SnZn3Se4 in R3m was studied in r2SCAN, where its hole mass (harmonic mean over directions) equals 0.450 m_e. monoclinic Mg3 S2 Se1 Te3 Zn3 in #8 was studied in r2SCAN, where its static dielectric constant equals 8.7.